Simulation summary

According to r2SCAN, the Zr-Ni-Sn compound Zr₂Ni₂Sn (No. 127) (relaxed using the r2SCAN functional) has a mean Fermi velocity of 4.61 ×10⁵ m/s.
At the LAK level, lanthanum ruthenium silicide (LaRu₃Si₂) (No. 191) (relaxed using the r2SCAN functional) shows a mean Fermi velocity of 4.32 ×10⁵ m/s.